Calculated properties

compound; symmetry; system; theory; theoretical Eg [eV]; measured
(010)-oriented monoclinic VTaCdO6 surface; No. 8; 3.7 Å thick film; DFT-PBE; 2.7; -
monoclinic Ge2SnSi3N8; No. 8; -; DFT-HSE06; 3.0; -
tetragonal CdO; No. 136; -; r2SCAN+rVV10; 0.1; CdO (rock-salt, Fm-3m): band gap = 0.8 eV (298 K, indirect)
(0001)-oriented rhombohedral Sc2O3 surface; No. 167; 7.2 Å thick film; DFT-PBE; 4.8; bulk Sc2O3 (Ia-3): band gap = 5.7 eV